With HSE12s, we obtain for CaInN (P4/nmm) a computed band gap of 0.00 eV.